First-principles data

(110) Co3Al2Si surface (space group P4/mmm, #123), 7.9 Å film; HISS (remark: doubtful: it includes the strain energy of another functional's geometry); E_surf 1.83 J m⁻²
CsRbO (space group R3m), (11-20) surface, 8.2 Å film; DFT (PBEsol); E_surf 0.22 J m⁻²
(10-10) AuBi surface (space group P6_3/mmc, #194), 15.9 Å film; HSE06 hybrid DFT (remark: doubtful: it includes the strain energy of another functional's geometry); E_surf 0.42 J m⁻²
(100) YPtZnAl2 surface (space group I4mm, #107), 12.2 Å film; r2SCAN+SOC; E_surf 1.54 J m⁻²
(100) LaPdAuSn2 surface (space group P4/nmm, #129), 6.9 Å film; PET-MAD-S 1.6 (machine-learned potential); E_surf 0.96 J m⁻²
(11-20) Zr2Pd3NiAl2 surface (space group P3m1, #156), 4.2 Å film; HSE06 hybrid DFT (remark: doubtful: it includes the strain energy of another functional's geometry); E_surf 1.80 J m⁻²
(11-20) Ta2RuNiSi2 surface (space group R3m, #160), 6.1 Å film; HISS (remark: doubtful: it includes the strain energy of another functional's geometry); E_surf 2.85 J m⁻²
ZrAu3 (space group Pmmn), (100) surface, 12.0 Å film; HSE06 hybrid DFT (remark: doubtful: it includes the strain energy of another functional's geometry); E_surf 1.39 J m⁻²
(110) IrRhZnSn surface (space group F-43m, #216), 8.8 Å film; DFT (PBEsol); E_surf 1.39 J m⁻²
(110) antifluorite Li2S surface (space group Fm-3m, #225), 10.1 Å film; SevenNet-0 (machine-learned potential); E_surf 0.45 J m⁻²
(10-10) Ca3ZnAl3Sn2 surface (space group P-62m, #189), 12.6 Å film; DFT-LDA (remark: doubtful: it includes the strain energy of another functional's geometry); E_surf 0.92 J m⁻²
Hf5Mn4Fe (space group P4/mmm), (110) surface, 8.8 Å film; SevenNet-0 (machine-learned potential); E_surf 2.17 J m⁻²
(11-20) KCd2Zn2As3 surface (space group R-3m, #166), 4.2 Å film; HSE06 hybrid DFT; E_surf 0.38 J m⁻²
(010) MgSiPAs surface (space group Cc, #9), 4.1 Å film; DFT-LDA (remark: doubtful: it includes the strain energy of another functional's geometry); E_surf 0.75 J m⁻²
(110) ScHfAg surface (space group Pnma, #62), 8.5 Å film; r2SCAN meta-GGA; E_surf 1.63 J m⁻²
(10-10) Pb5CdS6 surface (space group P-3m1, #164), 3.6 Å film; DFT-LDA (remark: doubtful: it includes the strain energy of another functional's geometry); E_surf 0.58 J m⁻²
(110) Ti4Ta2C5 surface (space group C2/m, #12), 8.8 Å film; DFT (PBEsol); E_surf 3.23 J m⁻²
(110) LaY4As5 surface (space group C2/m, #12), 7.8 Å film; MACE-MPA-0 (machine-learned potential); E_surf 1.38 J m⁻²
(100) Ti2TaAl9 surface (space group C2/m, #12), 6.8 Å film; DFT (PBEsol); E_surf 1.73 J m⁻²
(11-20) SrAg2SeTe surface (space group P3m1, #156), 6.8 Å film; r2SCAN meta-GGA; E_surf 0.44 J m⁻²
(001) NiAuSn4 surface (space group P2_1/c, #14), 13.2 Å film; MS0 (remark: doubtful: it includes the strain energy of another functional's geometry); E_surf 0.35 J m⁻²
InAl2As3 (space group Pmn21), (100) surface, 8.2 Å film; r2SCAN+D3(BJ)-ATM; E_surf 0.83 J m⁻²
(100) AuAg4In surface (space group Cmmm, #65), 6.1 Å film; PET-OMat-S (machine-learned potential); E_surf 0.79 J m⁻²
(11-20) CuAl3 surface (space group R-3m, #166), 5.6 Å film; optB86b-vdW (remark: doubtful: it includes the strain energy of another functional's geometry); E_surf 1.17 J m⁻²